Computed values

Task: estimate the r2SCAN result for tetragonal Ir2Nb in I41/amd.
Answer: width of the hyperbolic range of photon energy 0.00 eV, chroma C* 1, lightness L* 82, redness a* 1, yellowness b* 0.0 and least plasma energy over polarisations 2.70 eV

Task: estimate the r2SCAN result for A15 SnZr3.
Answer: width of the hyperbolic range of photon energy 0.00 eV, chroma C* 8, lightness L* 79, redness a* 3, yellowness b* 7 and least plasma energy over polarisations 3.66 eV

Q: What does r2SCAN give for rhombohedral W4Ta in R-3m?
A: The width of the hyperbolic range of photon energy is 0.00 eV, the chroma C* is 3, the lightness L* is 78.6, the redness a* is 1, the yellowness b* is 2 and the least plasma energy over polarisations is 6.61 eV.

Q: What does r2SCAN give for Hf3GaO in Cmcm?
A: The width of the hyperbolic range of photon energy is 0.00 eV, the chroma C* is 2, the lightness L* is 73.3, the redness a* is -2, the yellowness b* is -1 and the least plasma energy over polarisations is 2.30 eV.

Q: What does r2SCAN+rVV10 give for orthorhombic SnCdSe in Cmme?
A: The width of the hyperbolic range of photon energy is 0.00 eV, the chroma C* is 3, the lightness L* is 83, the redness a* is -2, the yellowness b* is -2 and the least plasma energy over polarisations is 4.05 eV.

Task: estimate the r2SCAN+rVV10 result for Ta6Fe7 in R-3m.
Answer: width of the hyperbolic range of photon energy 0.00 eV, chroma C* 4, lightness L* 83, redness a* -2, yellowness b* 3 and least plasma energy over polarisations 1.38 eV

Q: What does r2SCAN give for tetragonal GaFe7 in I4/mmm?
A: The width of the hyperbolic range of photon energy is 0.00 eV, the chroma C* is 1, the lightness L* is 77, the redness a* is 0.00, the yellowness b* is 1 and the least plasma energy over polarisations is 4.52 eV.

Task: estimate the r2SCAN+rVV10 result for monoclinic In2Rh2Ba3 in C2/m.
Answer: width of the hyperbolic range of photon energy 0.00 eV, chroma C* 5, lightness L* 76.5, redness a* 1, yellowness b* 5 and least plasma energy over polarisations 1.81 eV